Simulation summary

At the r2SCAN level, a Ga atom (bonded to 5 O; 3.84 Å from the defect) at an O vacancy with one H 2.8 Å away (charge -1; as H on metal; the missing O was bonded to 3 Ga; the metals nearest to the vacant site are Ga at 1.5 Å, Ga at 1.7 Å, Ga at 2.2 Å, Ga at 3.2 Å and Ga at 3.3 Å) in amorphous InGaO_x (In/Ga = 1/5) (remark: not checked against measurements; a learned potential made the glass; metals trap two of the electrons, and in HSE06 such forms are almost never as stable as charge +1; without the cell's charged background, about 0.2 eV higher per unit of positive charge; with the core hole its sign may differ) shows an initial-state gallium 1s core-electron binding energy minus its mean value in the film without defects of -0.41 eV and an initial-state Ga 1s core-level binding energy shift relative to the same atom in the defect-free structure of -0.34 eV.
At the r2SCAN level, a Ga atom (bonded to 5 O; 3.07 Å from the defect) at interstitial H (charge +1; as a hydroxyl; nearest metals Ga at 2.4 Å, Ga at 2.4 Å, Ga at 3.0 Å, Ga at 3.1 Å and In at 3.4 Å) in amorphous InGaO_x (In/Ga = 1/2) (remark: not checked against measurements; a learned potential made the glass; without the cell's charged background, about 0.2 eV higher per unit of positive charge; with the core hole its sign may differ) shows an initial-state gallium 1s core-electron binding energy minus its mean value in the film without defects of 0.17 eV and an initial-state Ga 1s core-level binding energy shift relative to the same atom in the defect-free structure of 0.05 eV.
At the r2SCAN level, a Ga atom (bonded to 5 O; 3.98 Å from the defect) at an O vacancy holding one H (charge +1; as H on metal; the missing O was bonded to 1 In, 1 Ga and 1 Zn; nearest metals Ga at 1.9 Å, In at 2.1 Å, Zn at 2.2 Å, Ga at 3.5 Å and Zn at 3.6 Å) in amorphous In-Ga-Zn oxide (In:Ga:Zn = 1:4:1) (remark: not checked against measurements; a learned potential made the glass; without the cell's charged background, about 0.2 eV higher per unit of positive charge; with the core hole its sign may differ) shows an initial-state gallium 1s core-electron binding energy minus its mean value in the film without defects of 0.16 eV and an initial-state Ga 1s core-level binding energy shift relative to the same atom in the defect-free structure of 0.26 eV.
At the r2SCAN level, a Ga atom (with a share of the trapped electrons; neighbours O at 1.94, 1.97 and 2.06 Å; nearest metal Zn at 2.44 Å; 3.0 Å from the defect) at interstitial H (charge -1; as a hydroxyl; nearest metals Ga at 2.4 Å, Zn at 2.7 Å, Ga at 2.7 Å, Ga at 3.0 Å and Zn at 3.1 Å) in amorphous GaZnO_x (Ga/Zn = 2/1) (remark: not checked against measurements; a learned potential made the glass; metals trap two of the electrons; without the cell's charged background, about 0.2 eV higher per unit of positive charge; with the core hole its sign may differ) shows an initial-state gallium 1s core-electron binding energy minus its mean value in the film without defects of -0.01 eV and an initial-state Ga 1s core-level binding energy shift relative to the same atom in the defect-free structure of -0.14 eV.